Computed values

InMnGaF6 (space group P312) / HSE / lattice constant a 5.463 Å / density 3.806 g/cm³ / longest distance from F to its first shell of neighbours 2.130 Å
ZrSe2 (space group R-3m) / r2SCAN+rVV10 / lattice constant a 3.792 Å / lattice constant c 19.05 Å / density 5.235 g/cm³ / mean distance to the nearest neighbour 2.692 Å; vs experimental value: ZrSe2 (hexagonal, P-3m1): density = 5.48 g/cm³
MnAlF5 (space group Immm), +1.6% biaxial strain in the (100) plane / HSE / lattice constant a 3.573 Å / lattice constant b 6.407 Å / lattice constant c 7.715 Å / density 3.327 g/cm³ / mean distance to the nearest neighbour 1.845 Å / shortest distance from F to its first shell of neighbours 1.786 Å; vs experimental value: unstrained MnAlF5 (Ama2): density = 3.52 g/cm³ (pycnometry)
Li₃Ag₂AuAt₆ (space group P31m) / r²SCAN / lattice constant a 8.233 Å / lattice constant c 7.629 Å / density 6.280 g/cm³ / mean distance to the nearest neighbour 2.882 Å
Hg₃In₃As₂PSe₃ (space group Cm), (010) biaxial strain, ε = +4.5% / r²SCAN / lattice constant a 7.790 Å / lattice constant b 12.49 Å / lattice constant c 7.854 Å / density 6.280 g/cm³ / mean distance to the nearest neighbour 2.624 Å / shortest distance from P to its first shell of neighbours 2.532 Å
Ga₃BP₃Sb (space group P3m1) / r²SCAN / lattice constant a 3.801 Å / lattice constant c 12.75 Å / density 4.524 g/cm³ / mean distance to the nearest neighbour 2.311 Å
Na₂AcYS₄ (space group P2/m) / HSE / lattice constant a 7.102 Å / lattice constant b 4.160 Å / lattice constant c 7.232 Å / density 4.051 g/cm³ / mean distance to the nearest neighbour 2.852 Å / β of the conventional cell 109.9 °
Mg₂ScPd₃ (space group P4/mmm), +1.5% axial strain in the [110] direction / r²SCAN / lattice constant a 3.276 Å / lattice constant c 9.284 Å / density 6.881 g/cm³ / mean distance to the nearest neighbour 2.764 Å / shortest distance from Sc to its first shell of neighbours 2.788 Å / longest distance from Sc to its first shell of neighbours 2.816 Å